First-principles data

AgLaO2 (R-3m, #166)
functional: SevenNet-0 (machine-learned potential)
bulk elastic modulus: 86 GPa

CrFe5Ga2 (I4/mmm, #139)
functional: PET-OMat-S (machine-learned potential)
bulk elastic modulus: 149 GPa

PbGe4SiN8 (I-4, #82)
functional: PET-OMat-S (machine-learned potential)
bulk elastic modulus: 170 GPa

Nb4InSnC2 (P-6m2)
functional: PET-OMAD-S (machine-learned potential)
bulk elastic modulus: 153 GPa

MnFe2Pt2Pd5 (P4/mmm, #123)
functional: MACE-MPA-0 (machine-learned potential)
bulk elastic modulus: 182 GPa

Sc4IrCu3 (P4/mmm, #123)
functional: vdW-DF2
bulk elastic modulus: 89 GPa

WAu8 (I4/mmm, #139)
functional: MACE-MPA-0 (machine-learned potential)
remark: doubtful: it relaxed to a cell whose proportions differ from the given one's by over 8%
bulk elastic modulus: 142 GPa

VRuCoIn (P4mm)
functional: PBEsol
bulk elastic modulus: 193 GPa

BaCuO6I (P-31c, #163)
functional: SevenNet-l3i5 (machine-learned potential)
bulk elastic modulus: 80 GPa

CuHf (Pm-3m, #221)
functional: r2SCAN
bulk elastic modulus: 139 GPa

Bi2O5 (C2/c, #15)
functional: MACE-MPA-0 (machine-learned potential)
bulk elastic modulus: 71 GPa

europium (P63/mmc, #194)
functional: SevenNet-l3i5 (machine-learned potential)
bulk elastic modulus: 16 GPa
observed: Eu (Im-3m): bulk modulus = 8.3 GPa

Zr4FeCu3 (P4/mmm, #123)
functional: EAM (force field)
bulk elastic modulus: 118 GPa

CaLaNi2Si4 (Amm2, #38)
functional: PET-OMat-S (machine-learned potential)
bulk elastic modulus: 99 GPa

KGaBr6 (P1), on the lattice of RbGaBr6
functional: r2SCAN
bulk elastic modulus: 5 GPa

Ni5IrGe3 (Amm2, #38)
functional: r2SCAN
bulk elastic modulus: 206 GPa